Computed values

Compound; Space group; Case; Theory; Remark; Quadrupole coupling eQVzz/h of ⁹¹Zr [MHz]
monoclinic ZrO2; P21/c; Y on Zr's site next to a vacancy of O, charge 0, spin 1/2, on the O site with 3 Zr at a mean 2.09 Å, about C1 symmetry, nucleus: Zr with 7 O at 2.06 to 2.27 Å, 3.4 Å from the atom with the most spin; PBEsol on HSE06 geometries; not checked against measurements; -26.6